First-principles data

Q: What does RPBE on r2SCAN+rVV10 geometries give for an MFM capacitor at V = 0 (film: Pca21 ZrO2 (111), both electrodes: Ru (0001)) (6 cation planes thick, hcp Ru strained to fit the film, abrupt single-domain model, polarization counted from cubic fluorite, polarized from bottom to top, with one O vacancy just under cation plane 6 from the bottom (by its place in the cubic fluorite), on a site that is fourfold in the bulk, one per 46 Å², neutral cell) (remark: not checked against measurements; includes a slide or shear of the stack; includes the electrode's rearranging)?
A: The uncorrected E_form per vacancy with μ set by O2 at 0 K is 4.46 eV.

Task: estimate the PBEsol with a finer k-mesh on r2SCAN+rVV10 geometries result for a shorted capacitor of wurtzite Al0.67Sc0.33N (0001) between Pt(111) electrodes (8 cation planes thick, ordered alloy with zigzag chains of the rarer cation, fcc Pt strained to fit the film, abrupt single-domain model, polarized from bottom to top, with one N vacancy in the layer of cation plane 6 from the bottom, one per 55 Å², neutral cell) (remark: not checked against measurements).
Answer: uncorrected E_form per vacancy with μ set by N2 at 0 K 3.56 eV

Task: estimate the LDA on r2SCAN+rVV10 geometries result for a wurtzite-type AlN(0001) layer contacted on both sides by grounded WSi2(110) electrodes (8 cation planes thick, tetragonal WSi2 strained to fit the film, abrupt single-domain model, polarized from bottom to top, with one N vacancy in the outermost layer at the top interface, one per 75 Å², neutral cell) (remark: not checked against measurements; an electrode reconstructed).
Answer: uncorrected E_form per vacancy with μ set by N2 at 0 K 3.64 eV

Task: estimate the PBEsol on r2SCAN+rVV10 geometries result for a shorted capacitor of wurtzite Al0.67Sc0.33N (0001) between Al(111) electrodes (8 cation planes thick, ordered alloy with zigzag chains of the rarer cation, fcc Al strained to fit the film, abrupt single-domain model, polarized from bottom to top, with one N vacancy in the layer of cation plane 4 from the bottom, one per 55 Å², neutral cell) (remark: not checked against measurements; an electrode reconstructed).
Answer: uncorrected E_form per vacancy with μ set by N2 at 0 K 4.41 eV

Task: estimate the RPBE on r2SCAN+rVV10 geometries result for a wurtzite Al0.67Sc0.33N(0001) film sandwiched between two Ir(111) electrodes under short-circuit boundary conditions (8 cation planes thick, ordered alloy with zigzag chains of the rarer cation, fcc Ir strained to fit the film, abrupt single-domain model, polarized from bottom to top, with one N vacancy in the outermost layer at the bottom interface, one per 55 Å², neutral cell) (remark: not checked against measurements).
Answer: uncorrected E_form per vacancy with μ set by N2 at 0 K 1.08 eV